{"formula": "monoclinic InGaZnO4 (IGZO)", "sg": "#10", "case": "Al atom occupying a Zn lattice site paired with a Li atom occupying a Zn lattice site, Ga and Zn ordered in rows, charge +1, spin 1/2, about C1 symmetry, nucleus: Zn with 4 O at 1.96 to 2.04 Å, 2.04 Å from the atom with the most spin", "xc": "r2SCAN on HSE06 geometries", "remark": "the isotropic part lacks core polarization", "isotropic ⁶⁷Zn hyperfine coupling a [MHz]": -14.5, "axial ⁶⁷Zn hyperfine coupling b (A∥ = a + 2b) [MHz]": -1.18}
{"formula": "the reaction Al(C2H5)3* → Al(C2H5)2* + C2H5* on Al-terminated γ-TiAl(110) precovered with 8.8 Cl per nm²", "case": "1.37 nm² cell", "xc": "harmonic transition-state theory on r2SCAN+rVV10//rev-vdW-DF2", "remark": "the same calculation in rev-vdW-DF2 missed its lab check on clean surfaces' barriers; the surface itself rearranges; the layer rearranges into a lower form than its reference; an adsorbed state may be short-lived; counts from the reactant's rearranged layer; the top may be too high, as its layer is in a higher form than the reactant's; the search may have missed a lower arrangement of the layer; may include a further rebuilding of the surface; the layer is metastable; the slab's lower magnetic state isn't used; may be too fast, as any rise to the separated fragments isn't counted", "log10 of the forward rate constant in s⁻¹ (200 °C)": 6.6, "log10 of the forward rate constant in s⁻¹ (300 °C)": 7.4, "log10 of the forward rate constant in s⁻¹ (400 °C)": 8.0}